Simulation summary

Task: estimate the binary-encounter-Bethe (BEB) theory on G0W0 levels//ωB97X-D3(BJ) result for gaseous NbO2(OH) (name: hydroxodioxoniobium) (remark: not checked against measurements).
Answer: total cross section for ionization by electron impact at 12 eV 0.162 Å², total cross section for ionization by electron impact at 15 eV 1.28 Å², total cross section for ionization by electron impact at 20 eV 3.39 Å², total cross section for ionization by electron impact at 30 eV 6.27 Å², total cross section for ionization by electron impact at 50 eV 8.94 Å² and total cross section for ionization by electron impact at 70 eV 9.85 Å²

Q: What does binary-encounter-Bethe (BEB) theory on G0W0 levels//ωB97X-D3(BJ) give for gaseous SnH3(vinyl) (name: trihydrido(vinyl)tin) (remark: not checked against measurements)?
A: The Maxwell-averaged electron ionisation rate coefficient ⟨σv⟩ at Te = 2 eV is 2.9e-16 m³/s, the Maxwell-averaged electron ionisation rate coefficient ⟨σv⟩ at Te = 3 eV is 2.5e-15 m³/s, the Maxwell-averaged electron ionisation rate coefficient ⟨σv⟩ at Te = 5 eV is 1.6e-14 m³/s and the Maxwell-averaged electron ionisation rate coefficient ⟨σv⟩ at Te = 10 eV is 8.2e-14 m³/s.

Q: What does PBE0-D3(BJ)//ωB97X-D3(BJ) give for the product-side complex in the gas-phase protolytic ligand exchange WH3(O)Cl + H2 → WH4(O) + HCl (singlet) (remark: not checked against measurements)?
A: The H − H(separated reactants) at 298 K is 110.9 kJ mol⁻¹.

Q: What does rev-vdW-DF2 give for a lone Re adatom on otherwise adsorbate-free α-Al2O3(0001) (remark: the same calculation in r2SCAN+rVV10 missed its lab check on metal adatoms)?
A: The adsorption energy relative to the free atom (negative = bound) is -1.310 eV.

Q: What does r2SCAN meta-GGA give for an O atom (bonded to 2 In and 2 Zn; 3.44 Å from the defect) at an O vacancy holding two H (charge 0; as two H on metals; the missing O was bonded to 2 In and 2 Zn; nearest metals In at 2.1 Å, Zn at 2.3 Å, In at 2.4 Å, Zn at 2.6 Å and Zn at 3.7 Å) in amorphous In-Ga-Zn oxide (In:Ga:Zn = 5:1:3) (remark: not checked against measurements; a learned potential made the glass; with the core hole its sign may differ)?
A: The initial-state chemical shift of the O 1s binding energy from its mean in the defect-free film is 0.17 eV and the O 1s BE shift (initial state only, same atom, defective minus pristine) is -0.03 eV.

Task: estimate the r2SCAN meta-GGA result for layered hexagonal ZnO doped with 8.33 cat% Cd, held flat (clamped to the wurtzite phase's (0001) plane at -1% biaxial strain, one quasi-random Zn44Cd4O48 cell) (remark: not checked against measurements).
Answer: unit-cell edge length a 3.234 Å and unit-cell edge c 5.003 Å

Task: estimate the transition-state theory on r2SCAN+rVV10 result for the reaction SiH3CH3(g) → SiH3* + CH3* (dissociative adsorption) at the two atoms of the upper terrace's last dimer (bare Si and bare Si) on otherwise H-covered Si(001)-2×1 with rebonded SB steps (4.73 nm² cell) (remark: this method missed its lab check on barriers; a bare dimer is flat rather than buckled in some state).
Answer: base-10 logarithm of the per-site rate (s⁻¹, per free site) of barrier crossing from the gas at 1 Torr and 400 °C -5.2, base-10 logarithm of the per-site rate (s⁻¹, per free site) of barrier crossing from the gas at 1 Torr and 600 °C -3.6, base-10 logarithm of the per-site rate (s⁻¹, per free site) of barrier crossing from the gas at 1 Torr and 800 °C -2.5, base-10 logarithm of the per-site rate (s⁻¹, per free site) of barrier crossing from the gas at 1 Torr and 1000 °C -1.8, log10 of the rate constant in s⁻¹ from the adsorbed state at 400 °C 3.4 and log10 of the rate constant in s⁻¹ from the adsorbed state at 600 °C 5.4

Task: estimate the rev-vdW-DF2 result for an ordered monolayer of the sulfonic acid C6H6O3S (R-SO3H → RSO3* + H*, R = phenyl, H* on a surface anion) on pristine (10-10) surface of wurtzite ZnO (3.98 molecules per nm², 2 per cell) (remark: this kind of calculation missed its lab check).
Answer: ML thickness (top atom of uncoated substrate to top atom of film, leaving out H) 6.5 Å

Task: estimate the ωB97M-V/SMD//B3LYP-D4 result for the aqueous cleavage of the In-O bond of In(OH)2(H2O)-OZn(OH)(H2O)2 (a cluster model of an oxide of In, Ga, Zn or Sn, such as IGZO or ITO) by F⁻ (3 further explicit waters, etchant at 1 mol/L, a path on which the metal first binds the new group) (remark: this method missed its lab check; the change with temperature is unreliable; the metal has fewer neighbors than in many solids, so may react far more easily than its film; the metal may hold too few waters; ωB97M-V's barriers on metals are below measured ones; forms with a further bridge, which can be much lower, were left out).
Answer: Gibbs free energy of activation ΔG‡ at 80 °C for the greatest climb from the reactants or any previously reached minimum 39.1 kJ mol⁻¹ and log10(k_Eyring/s⁻¹) per bond at 80 °C with 1 mol/L etchant 7.1

Q: What does r2SCAN+rVV10 give for Pb_Mo in free-standing monolayer 2H-MoS2 (remark: the same atoms are lower as another defect; not checked against measurements)?
A: The neutral formation energy relative to fcc Pb and bcc Mo is 6.75 eV.

Task: estimate the ωB97M-V/SMD//B3LYP-D4 result for the solution-phase Si-Si bond oxidation of SiH2(SiH3)-SiH3 (Si cluster model, oxidizer: H2O2, solvent: water) (no further explicit waters, etchant at 1 mol/L, one-step oxidation) (remark: this method missed its lab check).
Answer: Gibbs energy change ΔG for forming the prereaction complex from the separated reactants at 25 °C 25.9 kJ mol⁻¹, Gibbs energy of the transition state relative to the separated reactants (2 Si-O bonds form, Si-Si breaks and O-O breaks, 25 °C) 158.2 kJ mol⁻¹ and Gibbs energy ΔG of the post-reactive complex relative to the reactants at infinite separation (25 °C) -476.3 kJ mol⁻¹

Task: estimate the PBE0-D3(BJ) on r2SCAN+rVV10 geometries result for the reaction Si-C + HBr → Si-Br + H-C of one molecule with one Si-C bond in amorphous Si42C10O64 cell representing H-free SiOC with 9 at.% C (mean over 2 typical bonds) (remark: barely checked against measurements; the glass is a bond-switching model; probably about 0.2 eV too low, to judge by coupled cluster on molecules; the molecule may have easier ways to react; the search may have missed a lower form; at some sites a higher saddle may lie on the way).
Answer: transition state energy ETS (referenced to the free gas and pristine glass) 2.78 eV and activation barrier ΔE‡ referenced to the molecule's most stable precursor state at the bond 3.26 eV

Task: estimate the DD-PBE0 on r2SCAN+rVV10 geometries result for TiO2:C (rutile, 1 C_Ti in 16 f.u.) (stress-free, space group Cm) (remark: not checked against measurements).
Answer: calculated VBM–CBM gap 3.3 eV

Q: What does GGA-PBEsol give for Ir₁ on the siloxane-bridged α-quartz SiO2(0001) surface (remark: the same calculation in r2SCAN+rVV10 missed its lab check on metal adatoms)?
A: The adsorption energy relative to the free atom (negative = bound) is -1.843 eV.

Task: estimate the binary-encounter-Bethe (BEB) theory on G0W0 levels//ωB97X-D3(BJ) result for gaseous XeF3 (name: xenon trifluoride) (remark: not checked against measurements).
Answer: Maxwell-averaged electron ionisation rate coefficient ⟨σv⟩ at Te = 2 eV 4.2e-17 m³/s, Maxwell-averaged electron ionisation rate coefficient ⟨σv⟩ at Te = 3 eV 5.8e-16 m³/s, Maxwell-averaged electron ionisation rate coefficient ⟨σv⟩ at Te = 5 eV 5.6e-15 m³/s and Maxwell-averaged electron ionisation rate coefficient ⟨σv⟩ at Te = 10 eV 4e-14 m³/s

Q: What does rev-vdW-DF2 give for an ordered monolayer of the sulfonic acid C4H10O3S (R-SO3H → RSO3* + ½ H2, R = butyl) on clean copper (100) surface (3.94 molecules per nm², 1 per cell) (remark: this kind of calculation missed its lab check)?
A: The ML thickness (top atom of uncoated substrate to top atom of film, leaving out H) is 6.6 Å.

Task: estimate the rev-vdW-DF2 result for the reaction CH3OH* → CH3O* + H* on Ru(0001) precovered with 1.9 (MeCp) per nm² (1.59 nm² cell) (remark: this method missed its lab check on clean surfaces' barriers; any barrier to entering the layer is left out).
Answer: transition-state energy relative to the gas-phase reactant 0.00 eV

Q: What does ωB97M-V//ωB97X-D3(BJ) give for the product complex of the gas-phase protolysis Mo((CH3)3CN)2(N(CH3)2)2 + HI → Mo((CH3)3CN)2(N(CH3)2)I + HN(CH3)2 (singlet) (remark: not checked against measurements)?
A: The H − H(separated reactants) at 298 K is -133.4 kJ mol⁻¹.

Task: estimate the ωB97M-V/SMD//B3LYP-D4 result for the aqueous cleavage of the Si-N bond of SiCl(OH)2-NHSiH3 (a cluster model of nitride with leftover Cl) by two HF (3 further explicit waters, etchant at 1 mol/L, its parts already together, associative path) (remark: this method missed its lab check; the change with temperature is unreliable; ωB97M-V's Si-N barriers are far below those from measured etch rates).
Answer: Gibbs free energy of activation ΔG‡ at 80 °C for the greatest climb from the reactants or any previously reached minimum 59.9 kJ mol⁻¹ and log₁₀(k_TST/s⁻¹) per bond (80 °C, [preassociated etchant] = 1 M) 4.0

Task: estimate the LAK on r2SCAN geometries result for an In atom (neighbours O at 2.12, 2.12, 2.15 and 2.29 Å; H at 2.05 Å; nearest metal Zn at 3.21 Å; 2.05 Å from the defect) at an O vacancy with one H 2.2 Å away (charge 0; as H on metal; the missing O was bonded to 2 In and 1 Ga; the metals nearest to the vacant site are Ga at 1.7 Å, In at 2.0 Å, In at 2.4 Å, Ga at 3.4 Å and Zn at 3.5 Å) in a-In–Ga–Zn–O with cation ratio In:Ga:Zn = 3:1:2 (remark: not checked against measurements; a learned potential made the glass; the isotropic part lacks core polarization; this form is never the stable one in HSE06).
Answer: ¹¹⁵In isotropic hyperfine coupling constant 175 MHz, A_min(¹¹⁵In) (hyperfine principal value of smallest magnitude) 149 MHz, principal hyperfine parameter Aii of ¹¹⁵In (second largest in magnitude) 155 MHz and principal ¹¹⁵In hyperfine coupling constant of greatest magnitude 221 MHz

Q: What does r2SCAN+rVV10 give for Si-substituted perovskite BaZrO3 (1 Si on Zr sites per 8 formula units) (stress-free, space group Cm, pseudocubic axes a ≤ b ≤ c) (remark: not checked against measurements; its symmetry isn't settled)?
A: The unit-cell edge length a is 4.149 Å, the lattice constant b is 4.149 Å, the cell parameter along the c axis is 4.149 Å, the formula-unit volume is 71.43 Å3 and the average cation–anion–cation bond angle between linked octahedra is 177.2 °.

Task: estimate the PBEsol with a finer k-mesh on r2SCAN+rVV10 geometries result for (0001)-oriented wurtzite Al0.67Sc0.33N between shorted (111)-oriented platinum electrodes (8 cation planes thick, ordered alloy with zigzag chains of the rarer cation, fcc Pt strained to fit the film, single domain, with In in place of all the outermost cations at its top interface, polarized away from the top interface) (remark: the same calculation in HSE06 missed its lab check; an interface reacted).
Answer: electron barrier height for polarization directed away from the interface 2.10 eV, electron Schottky barrier height with polarization pointing toward the interface 1.71 eV, Schottky barrier for holes ΦBp (P away from the contact) 0.58 eV and hole Schottky barrier height with polarization pointing toward the interface 0.97 eV

Task: estimate the TASK result for V_O–H complex near the a-La2O3/a-SiO2 interface (3.1 Å into the amorphous La2O3 from interface 1) (remark: one site in one model; the passivant doesn't stay bonded at the defect; includes a wider rearrangement of the stack; the same calculation in HSE06 missed its lab check).
Answer: +3/+1 CTL referenced to the VBM of amorphous La2O3 2.44 eV

Task: estimate the LAK on r2SCAN geometries result for an O atom (neighbours Ga at 1.84 Å (which has 3 O), Ga at 1.88 Å (5 O), Ga at 1.98 Å (3 O); 2.39 Å from the defect) at an O vacancy with one H 3.4 Å away (charge 0; as H on metal; the missing O was bonded to 3 Ga; the metals nearest to the vacant site are Ga at 2.2 Å, Ga at 2.4 Å, Ga at 2.6 Å, Ga at 3.1 Å and Ga at 3.3 Å) in amorphous Ga2O3 (a-Ga2O3) (remark: not checked against measurements; a learned potential made the glass; this form is never the stable one in HSE06).
Answer: isotropic ¹⁷O hyperfine constant a_iso -89.0 MHz, ¹⁷O HFC tensor principal value of least magnitude -79.0 MHz, ¹⁷O hyperfine tensor eigenvalue of second-largest magnitude -79.0 MHz and ¹⁷O hyperfine principal value (largest in magnitude) -109 MHz

Task: estimate the HSE06 on r2SCAN geometries result for BAs (F-43m) with 6.25% of the B atoms replaced by Ge (2.3×10²¹ cm⁻³) (periodic array of neutral dopants, at the undoped r2SCAN lattice, no spin-orbit coupling) (remark: not checked against measurements).
Answer: doping-induced valence band edge shift (aligned at the host cores) -0.055 eV, spectral weight retained by the valence band edge 98 %, fraction of the valence band edge state on germanium 4.1 %, EC(doped) − EC(undoped) with the host cores aligned -0.260 eV, spectral weight PKm(k) of the conduction band edge state 95 % and fraction of the conduction band edge state on germanium 9.3 %

Q: What does r2SCAN with semicore states give for a Ga atom (bonded to 4 O at 1.83 to 1.93 Å) in amorphous ternary oxide containing gallium and zinc in a mole ratio of 2 to 1 (defect-free, quenched sample 6) (remark: such values missed their lab check; a learned potential made the glass)?
A: The C_Q (e²qQ/h) of ⁷¹Ga is 21.0 MHz.

Q: What does r2SCAN+rVV10 give for Sr-doped, O-deficient Pca2_1 HfO2 with Sr on 3.12% of cation sites and O vacancies on 1.56% (charge-compensating) plus 1.56% (uncompensated) of the O sites (stress-free, one quasi-random Hf31SrO62 cell, uniform polarization reversal with the polar and spacer layers swapping roles) (remark: not checked against measurements; another path to the same state is lower)?
A: The energy barrier for polarization reversal is 104.4 meV per formula unit.

Q: What does RPBE give for a Ga dangling bond (backed by two As and one O) near the interface of Al2O3 on cation-terminated In0.5Ga0.5As(001) (0.5 Å into the In0.5Ga0.5As from interface 1, the upper cation-terminated (001) face of In0.5Ga0.5As against Al2O3, total charge 0, reaction: Ga• + HCl → Ga-Cl + H) (remark: one path at one site in one model; an end point may not be fully relaxed; not checked against measurements)?
A: The reaction energy at infinite separation of reactants and products is 1.16 eV.

Task: estimate the ωB97X-D3(BJ) result for gaseous Co(acac)(C4H6)⁻ (quartet, anion of: (acetylacetonato)(butadiene)cobalt) (remark: a ground state's spin is unsure).
Answer: shortest center-to-ligand Co-O distance 2.069 Å, longest Co–O distance from the central atom to a ligand 2.075 Å, shortest center-to-ligand Co-C distance 2.098 Å, longest Co–C distance from the central atom to a ligand 2.360 Å, smallest C4H6-Co-O angle 112 degrees and largest C4H6-Co-O angle 159 degrees

Q: What does HSE06 on r2SCAN geometries give for an O atom (bonded to 1 In and 2 Ga; 3.71 Å from the defect) at interstitial H (charge -1; as a hydroxyl; nearest metals In at 2.4 Å, Ga at 2.6 Å, In at 2.8 Å, Ga at 3.1 Å and Ga at 3.3 Å) in amorphous ternary oxide containing indium and gallium in a mole ratio of 1 to 1 (remark: such values missed their lab check; a learned potential made the glass; metals trap two of the electrons, and in HSE06 such forms are almost never as stable as charge +1)?
A: The ¹⁷O quadrupolar coupling constant C_Q is 5.23 MHz.

Q: What does PBE0-D3(BJ)/SMD//B3LYP-D4 give for the transformation of H2O plus SiH2(OH)(GeH3) into SiH(OH)2(GeH3) plus H2 under aqueous conditions (undissociated molecules at 1 mol/L in pure water, no explicit solvent) (remark: checked against only a few measurements)?
A: The Gibbs free energy change for the reaction at 25 °C is -72.7 kJ mol⁻¹.

Q: What does LAK on r2SCAN geometries give for a Ga atom (bonded to 4 O at 1.81 to 1.87 Å) (the higher in coupling of 2 such) in a-In–Ga–Zn–O with cation ratio In:Ga:Zn = 1:2:1 (defect-free, quenched sample 6) (remark: such values missed their lab check; a learned potential made the glass)?
A: The C_Q (e²qQ/h) of ⁷¹Ga is 15.6 MHz.